{"formula": "aqueous [Fe(C2H8N2)(OH)(H2O)3]²⁺", "case": "octahedral, sextet, ligand bound by 2 amine N; ligand, in any protonation state: ethylenediamine", "xc": "ωB97M-V/SMD//B3LYP-D4 with no outer waters", "partial charge on Fe from IAO population analysis [e]": 1.86, "intrinsic atomic orbital charge on the ethylenediamine ligand [e]": 0.38, "⟨q_IAO⟩ of the H₂O ligands [e]": 0.11, "net charge of the coordinated OH group in the intrinsic atomic orbital basis [e]": -0.58, "IAO partial charge of the most positively charged hydrogen atom [e]": 0.446, "spin density condensed to the iron atom": 4.27}
{"formula": "water-solvated [Fe(OH)3(H2O)3] complex", "case": "distorted octahedral, sextet", "xc": "ωB97M-V/SMD//B3LYP-D4 with no outer waters", "partial charge on Fe from IAO population analysis [e]": 1.85, "⟨q_IAO⟩ of the H₂O ligands [e]": 0.08, "mean IAO partial charge on the OH ligands [e]": -0.69, "IAO partial charge of the most positively charged hydrogen atom [e]": 0.428, "spin density condensed to the iron atom": 4.26}
{"formula": "[Fe(C6H4O2)(H2O)4]⁺ dissolved in water", "case": "octahedral, sextet, ligand bound by 2 phenolic O; ligand, in any protonation state: catecholate", "xc": "ωB97M-V/SMD//B3LYP-D4 with no outer waters", "remark": "a ligand is largely a radical, so the oxidation state is only formal", "partial charge on Fe from IAO population analysis [e]": 1.46, "intrinsic atomic orbital charge on the catecholate ligand [e]": -0.81, "⟨q_IAO⟩ of the H₂O ligands [e]": 0.09, "IAO partial charge of the most positively charged hydrogen atom [e]": 0.436, "spin density condensed to the iron atom": 3.82}
{"formula": "aqueous [FeCl(H2O)5]²⁺", "case": "octahedral, sextet", "xc": "ωB97M-V/SMD//B3LYP-D4 with no outer waters", "partial charge on Fe from IAO population analysis [e]": 1.89, "q_IAO(Cl ligand) [e]": -0.58, "⟨q_IAO⟩ of the H₂O ligands [e]": 0.14, "IAO partial charge of the most positively charged hydrogen atom [e]": 0.453, "spin density condensed to the iron atom": 4.32}
{"formula": "[Fe(C2H5NO2)(OH)(H2O)4]2+ in water", "case": "octahedral, sextet, ligand bound by 1 carboxyl O, protonated at amine N; ligand, in any protonation state: glycinate", "xc": "ωB97M-V/SMD//B3LYP-D4 with no outer waters", "partial charge on Fe from IAO population analysis [e]": 1.91, "intrinsic atomic orbital charge on the glycinate ligand [e]": 0.29, "⟨q_IAO⟩ of the H₂O ligands [e]": 0.09, "net charge of the coordinated OH group in the intrinsic atomic orbital basis [e]": -0.57, "IAO partial charge of the most positively charged hydrogen atom [e]": 0.446, "spin density condensed to the iron atom": 4.31}
{"formula": "aqueous [Fe(NH2OH)(OH)(H2O)4]⁺", "case": "octahedral, quintet, ligand bound by 1 amine N, protonated at O on N; ligand, in any protonation state: hydroxylamine", "xc": "ωB97M-V/SMD//B3LYP-D4 with no outer waters", "partial charge on Fe from IAO population analysis [e]": 1.40, "NH2OH ligand group charge from intrinsic atomic orbital analysis [e]": -0.02, "⟨q_IAO⟩ of the H₂O ligands [e]": 0.08, "net charge of the coordinated OH group in the intrinsic atomic orbital basis [e]": -0.69, "IAO partial charge of the most positively charged hydrogen atom [e]": 0.431, "spin density condensed to the iron atom": 3.76}
{"formula": "water-solvated [FeF2(H2O)4] complex", "case": "quintet complex with an octahedral structure", "xc": "ωB97M-V/SMD//B3LYP-D4 with no outer waters", "partial charge on Fe from IAO population analysis [e]": 1.42, "⟨q_IAO⟩ of the F ligands [e]": -0.84, "⟨q_IAO⟩ of the H₂O ligands [e]": 0.06, "IAO partial charge of the most positively charged hydrogen atom [e]": 0.426, "spin density condensed to the iron atom": 3.77}
{"formula": "Fe(C2H3N)(H2O)5³⁺ (aq)", "case": "octahedral, sextet, ligand bound by 1 N; ligand, in any protonation state: acetonitrile", "xc": "ωB97M-V/SMD//B3LYP-D4 with no outer waters", "partial charge on Fe from IAO population analysis [e]": 2.01, "intrinsic atomic orbital charge on the acetonitrile ligand [e]": 0.17, "⟨q_IAO⟩ of the H₂O ligands [e]": 0.16, "IAO partial charge of the most positively charged hydrogen atom [e]": 0.461, "spin density condensed to the iron atom": 4.41}
{"formula": "[Fe(C4H4O5)(H2O)4]⁺ dissolved in water", "case": "octahedral, sextet, ligand bound by 1 alcohol O and 1 carboxyl O, protonated at carboxyl O; ligand, in any protonation state: L-malate", "xc": "ωB97M-V/SMD//B3LYP-D4 with no outer waters", "partial charge on Fe from IAO population analysis [e]": 1.87, "intrinsic atomic orbital charge on the L-malate ligand [e]": -1.27, "⟨q_IAO⟩ of the H₂O ligands [e]": 0.10, "IAO partial charge of the most positively charged hydrogen atom [e]": 0.445, "spin density condensed to the iron atom": 4.27}
{"formula": "aqueous [Fe(C3H7NO2)(OH)(H2O)4]²⁺", "case": "octahedral, sextet, ligand bound by 1 carboxyl O, protonated at amine N; ligand, in any protonation state: L-alaninate", "xc": "ωB97M-V/SMD//B3LYP-D4 with no outer waters", "partial charge on Fe from IAO population analysis [e]": 1.91, "intrinsic atomic orbital charge on the L-alaninate ligand [e]": 0.27, "⟨q_IAO⟩ of the H₂O ligands [e]": 0.10, "net charge of the coordinated OH group in the intrinsic atomic orbital basis [e]": -0.57, "IAO partial charge of the most positively charged hydrogen atom [e]": 0.444, "spin density condensed to the iron atom": 4.31}
{"formula": "Fe(C2H8N2)2(H2O)2³⁺ (aq)", "case": "octahedral, doublet, ligand bound by 4 amine N; ligand, in any protonation state: ethylenediamine", "xc": "ωB97M-V/SMD//B3LYP-D4 with no outer waters", "partial charge on Fe from IAO population analysis [e]": 1.38, "mean intrinsic atomic orbital charge per ethylenediamine ligand [e]": 0.62, "⟨q_IAO⟩ of the H₂O ligands [e]": 0.19, "IAO partial charge of the most positively charged hydrogen atom [e]": 0.452, "spin density condensed to the iron atom": 1.09}
{"formula": "aqueous [Fe(C2H6NO)(H2O)4]²⁺", "case": "octahedral, sextet, ligand bound by 1 alcohol O and 1 amine N; ligand, in any protonation state: ethanolamine", "xc": "ωB97M-V/SMD//B3LYP-D4 with no outer waters", "partial charge on Fe from IAO population analysis [e]": 1.85, "intrinsic atomic orbital charge on the ethanolamine ligand [e]": -0.32, "⟨q_IAO⟩ of the H₂O ligands [e]": 0.12, "IAO partial charge of the most positively charged hydrogen atom [e]": 0.447, "spin density condensed to the iron atom": 4.25}
{"formula": "aqueous [FeF2(OH)(H2O)3]", "case": "distorted octahedral, sextet", "xc": "ωB97M-V/SMD//B3LYP-D4 with no outer waters", "partial charge on Fe from IAO population analysis [e]": 1.92, "⟨q_IAO⟩ of the F ligands [e]": -0.76, "⟨q_IAO⟩ of the H₂O ligands [e]": 0.09, "net charge of the coordinated OH group in the intrinsic atomic orbital basis [e]": -0.66, "IAO partial charge of the most positively charged hydrogen atom [e]": 0.434, "spin density condensed to the iron atom": 4.31}
{"formula": "Fe(NH3)6³⁺ (aq)", "case": "octahedral structure, 2S + 1 = 2", "xc": "ωB97M-V/SMD//B3LYP-D4 with no outer waters", "partial charge on Fe from IAO population analysis [e]": 1.37, "average IAO charge per NH3 ligand [e]": 0.27, "IAO partial charge of the most positively charged hydrogen atom [e]": 0.352, "spin density condensed to the iron atom": 1.10}
{"formula": "Fe(C3H4N2)(H2O)5³⁺ (aq)", "case": "octahedral, sextet, ligand bound by 1 ring N, protonated at ring N; ligand, in any protonation state: imidazole", "xc": "ωB97M-V/SMD//B3LYP-D4 with no outer waters", "partial charge on Fe from IAO population analysis [e]": 1.99, "intrinsic atomic orbital charge on the imidazole ligand [e]": 0.25, "⟨q_IAO⟩ of the H₂O ligands [e]": 0.15, "IAO partial charge of the most positively charged hydrogen atom [e]": 0.457, "spin density condensed to the iron atom": 4.40}
{"formula": "[Fe(C2H7O7P2)(H2O)4]2+ in water", "case": "octahedral, sextet, ligand bound by 2 phosphoryl O, protonated at alcohol O and phosphoryl O ×3; ligand, in any protonation state: 1-hydroxyethane-1,1-diphosphonate", "xc": "ωB97M-V/SMD//B3LYP-D4 with no outer waters", "partial charge on Fe from IAO population analysis [e]": 1.98, "intrinsic atomic orbital charge on the 1-hydroxyethane-1,1-diphosphonate ligand [e]": -0.48, "⟨q_IAO⟩ of the H₂O ligands [e]": 0.12, "IAO partial charge of the most positively charged hydrogen atom [e]": 0.460, "spin density condensed to the iron atom": 4.38}
{"formula": "aqueous [Fe(C3H4N2)(OH)(H2O)4]²⁺", "case": "octahedral, sextet, ligand bound by 1 ring N, protonated at ring N; ligand, in any protonation state: pyrazole", "xc": "ωB97M-V/SMD//B3LYP-D4 with no outer waters", "partial charge on Fe from IAO population analysis [e]": 1.89, "intrinsic atomic orbital charge on the pyrazole ligand [e]": 0.18, "⟨q_IAO⟩ of the H₂O ligands [e]": 0.12, "net charge of the coordinated OH group in the intrinsic atomic orbital basis [e]": -0.55, "IAO partial charge of the most positively charged hydrogen atom [e]": 0.446, "spin density condensed to the iron atom": 4.29}
{"formula": "aqueous [Fe(NH3)2(H2O)4]²⁺", "case": "octahedral, quintet", "xc": "ωB97M-V/SMD//B3LYP-D4 with no outer waters", "partial charge on Fe from IAO population analysis [e]": 1.42, "average IAO charge per NH3 ligand [e]": 0.13, "⟨q_IAO⟩ of the H₂O ligands [e]": 0.08, "IAO partial charge of the most positively charged hydrogen atom [e]": 0.432, "spin density condensed to the iron atom": 3.79}
{"formula": "aqueous [Fe(NO2)(H2O)5]²⁺", "case": "pentagonal bipyramidal, sextet, ligand bound by 2 O; ligand, in any protonation state: nitrite", "xc": "ωB97M-V/SMD//B3LYP-D4 with no outer waters", "partial charge on Fe from IAO population analysis [e]": 1.92, "NO2 ligand group charge from intrinsic atomic orbital analysis [e]": -0.63, "⟨q_IAO⟩ of the H₂O ligands [e]": 0.14, "IAO partial charge of the most positively charged hydrogen atom [e]": 0.457, "spin density condensed to the iron atom": 4.36}
{"formula": "aqueous [Fe(C2H7NO)(H2O)5]³⁺", "case": "octahedral, sextet, ligand bound by 1 alcohol O, protonated at amine N; ligand, in any protonation state: ethanolamine", "xc": "ωB97M-V/SMD//B3LYP-D4 with no outer waters", "partial charge on Fe from IAO population analysis [e]": 1.86, "intrinsic atomic orbital charge on the ethanolamine ligand [e]": 0.50, "⟨q_IAO⟩ of the H₂O ligands [e]": 0.13, "IAO partial charge of the most positively charged hydrogen atom [e]": 0.448, "spin density condensed to the iron atom": 4.25}
{"formula": "water-solvated [FeCl(OH)(H2O)4] complex", "case": "quintet complex with an octahedral structure", "xc": "ωB97M-V/SMD//B3LYP-D4 with no outer waters", "partial charge on Fe from IAO population analysis [e]": 1.36, "q_IAO(Cl ligand) [e]": -0.80, "⟨q_IAO⟩ of the H₂O ligands [e]": 0.06, "net charge of the coordinated OH group in the intrinsic atomic orbital basis [e]": -0.78, "IAO partial charge of the most positively charged hydrogen atom [e]": 0.426, "spin density condensed to the iron atom": 3.76}
{"formula": "[Fe(C3H5NO2S)(H2O)3]⁺ dissolved in water", "case": "octahedral, sextet, ligand bound by 1 amine N, 1 carboxyl O and 1 thiol S; ligand, in any protonation state: L-cysteinate", "xc": "ωB97M-V/SMD//B3LYP-D4 with no outer waters", "remark": "a ligand is largely a radical, so the oxidation state is only formal", "partial charge on Fe from IAO population analysis [e]": 1.73, "intrinsic atomic orbital charge on the L-cysteinate ligand [e]": -1.05, "⟨q_IAO⟩ of the H₂O ligands [e]": 0.11, "IAO partial charge of the most positively charged hydrogen atom [e]": 0.446, "spin density condensed to the iron atom": 4.18}
{"formula": "aqueous [Fe(NH3)3(H2O)3]³⁺", "case": "octahedral, sextet", "xc": "ωB97M-V/SMD//B3LYP-D4 with no outer waters", "partial charge on Fe from IAO population analysis [e]": 1.96, "average IAO charge per NH3 ligand [e]": 0.21, "⟨q_IAO⟩ of the H₂O ligands [e]": 0.14, "IAO partial charge of the most positively charged hydrogen atom [e]": 0.453, "spin density condensed to the iron atom": 4.38}